compound, symmetry, system, functional, result
Ti₃SSe₂Te₃, P3m1, -, rev-vdW-DF2, density of states within about 0.2 eV of the Fermi level 0.469 states/eV per atom
α-elemental tin, -, sheared by +4.5% between the [001] and [110] axes, GGA-PBEsol, density of states within about 0.2 eV of the Fermi level 0.083 states/eV per atom; energy relative to the unstrained cell 5.092 meV/atom; shear stress 1.121 GPa